First-principles data

orthorhombic MnAl$_{6}$
functional: DFT (r2SCAN)
formation energy per atom: -0.12 eV atom⁻¹
measured: formation enthalpy -21.6 kcal/mol (298 K)

Mg5Hg3Se16 (space group R-3)
functional: r²SCAN+rVV10
formation energy per atom: -0.65 eV atom⁻¹

Nb$_{3}$As (space group Pm$\bar{3}$n)
functional: r²SCAN+rVV10
formation energy per atom: -0.46 eV atom⁻¹

LaSiP$_{3}$ (space group Pna2$_{1}$)
functional: DFT (r2SCAN)
formation energy per atom: -0.87 eV atom⁻¹

Mg3Al2C2S2 (space group P-3m1)
functional: r²SCAN+rVV10
formation energy per atom: -0.81 eV atom⁻¹

CaCu$_{2}$O$_{4}$ (space group I4$_{1}$/a)
functional: r²SCANh
formation energy per atom: -1.46 eV atom⁻¹

TlI-type stannous sulfide
functional: r²SCAN+rVV10
formation energy per atom: -0.50 eV atom⁻¹
measured: SnS (Pnma): formation enthalpy -100 kJ/mol (298 K)

TaSi2N4 (space group R3m)
functional: DFT (r2SCAN)
formation energy per atom: -1.18 eV atom⁻¹

SiS2 (space group Pna21)
functional: r²SCAN+rVV10
formation energy per atom: -0.72 eV atom⁻¹
measured: SiS2 (Ibam): formation enthalpy -250.6 kJ/mol (298 K)

Ba$_{3}$BiC$_{3}$H$_{3}$TeIF$_{6}$ (space group P3)
functional: rev-vdW-DF2
formation energy per atom: -2.09 eV atom⁻¹

V2Mo (space group P-3m1), no spin
functional: DFT (r2SCAN)
formation energy per atom: -0.10 eV atom⁻¹

WRe$_{2}$C$_{2}$ (space group P6$_{3}$/mmc)
functional: DFT (r2SCAN)
formation energy per atom: -0.10 eV atom⁻¹